Simulation summary

With PBEsol+D3(BJ), we obtain for antifluorite dimagnesium germanide(311) surface (Fm-3m, cubic) (slab thickness = 13.4 Å) a surface energy of 1.55 J/m2.

Calculations on the (001) surface of HfTiO4 (P21) (15.2 Å film) with SevenNet-l3i5+D3(BJ) (machine-learned potential) yield a surface energy of 2.69 J/m2.

Calculations on the (111) surface of AuCu3-type YSn3 (Pm-3m) (13.4 Å film) with LDA yield a surface energy of 0.59 J/m2.

Calculations on the (0001) surface of hexagonal Na3Bi (P63/mmc) (19.3 Å film) with WC (remark: doubtful: it includes the strain energy of another functional's geometry) yield a surface energy of 0.26 J/m2.

Calculations on TiAl4(001) surface (Immm, orthorhombic) (slab thickness = 21.1 Å) with PBE yield a surface energy of 1.30 J/m2.

Calculations on tetragonal germanium disulphide(110) surface (I-42d, tetragonal) (slab thickness = 13.8 Å) with PET-OMAD-S (machine-learned potential) yield a surface energy of 0.56 J/m2.

Calculations on the (110) surface of rock-salt BaTe (Fm-3m) (7.5 Å film) with PBE yield a surface energy of 0.54 J/m2.

Calculations on Cu3In2AlO6(100) surface (C2/m, monoclinic) (slab thickness = 21.1 Å) with SCAN (remark: doubtful: it includes the strain energy of another functional's geometry) yield a surface energy of 2.00 J/m2.

Calculations on the (110) surface of TiNbRu2 (Fm-3m) (6.6 Å film) with PBEsol yield a surface energy of 2.45 J/m2.

Calculations on YTeF(100) surface (P4/nmm, tetragonal) (slab thickness = 10.1 Å) with PBE yield a surface energy of 0.55 J/m2.

Calculations on MoGeSi(110) surface (I4mm, tetragonal) (slab thickness = 9.3 Å) with PBEsol (remark: doubtful: it includes the strain energy of another functional's geometry) yield a surface energy of 2.17 J/m2.

Calculations on a (001)-oriented surface of Pt (platinum) (slab thickness = 15.6 Å) with LDA yield a surface energy of 2.45 J/m2. As measured, Pt (Fm-3m) has a mean surface energy of 2.28 J/m² (solid at melting point).

Calculations on epsilon-dititanium nitride(100) surface (P4_2/mnm, tetragonal) (slab thickness = 5.0 Å) with PET-MAD-S 1.6 (machine-learned potential) yield a surface energy of 2.83 J/m2.

Calculations on the (010) surface of HfRuTiN3 (Imm2) (4.1 Å film) with rev-vdW-DF2 (remark: doubtful: it includes the strain energy of another functional's geometry) yield a surface energy of 1.66 J/m2.

Calculations on a (010)-oriented surface of Ta2O5 (ditantalum pentoxide) (Cmmm, orthorhombic) (slab thickness = 6.6 Å) with PBEsol (remark: doubtful: it includes the strain energy of another functional's geometry) yield a surface energy of 0.87 J/m2.

With LAK, we obtain for YInN2(001) surface (I4_1/amd, tetragonal) (slab thickness = 7.0 Å) (remark: doubtful: it includes the strain energy of another functional's geometry) a surface energy of 0.95 J/m2.

Calculations on Nb2Se3(010) surface (P2_1/m, monoclinic) (slab thickness = 6.9 Å) with PET-OMAD-S (machine-learned potential) yield a surface energy of 0.91 J/m2.

With SevenNet-0 (machine-learned potential), we obtain for Y2OTe2(11-20) surface (P-6m2, hexagonal) (slab thickness = 6.0 Å) a surface energy of 0.46 J/m2.

With SevenNet-l3i5 (machine-learned potential), we obtain for Ag2GeS3(100) surface (Cmc2_1, orthorhombic) (slab thickness = 5.8 Å) a surface energy of 0.10 J/m2.

Calculations on the (001) surface of rock-salt TaC (Fm-3m) (6.7 Å film) with r2SCAN yield a surface energy of 1.63 J/m2. Measurements on TaC (phase not stated) find a mean surface energy of 1.29 J/m² (1373 K).

Calculations on NiAl2(001) surface (Immm, orthorhombic) (slab thickness = 4.0 Å) with r2SCAN (remark: doubtful: it includes the strain energy of another functional's geometry) yield a surface energy of 1.76 J/m2.

Calculations on Ga2AlPAs2(100) surface (I-4m2, tetragonal) (slab thickness = 4.0 Å) with PBE+D3 (remark: doubtful: it includes the strain energy of another functional's geometry) yield a surface energy of 0.71 J/m2.

With SevenNet-l3i5 (machine-learned potential), we obtain for the (11-20) surface of KGdOSe (R3m) (5.8 Å film) a surface energy of 0.42 J/m2.

With SevenNet-0 (machine-learned potential), we obtain for alpha-nickel sulphide(10-10) surface (P6_3/mmc, hexagonal) (slab thickness = 9.0 Å) a surface energy of 0.12 J/m2.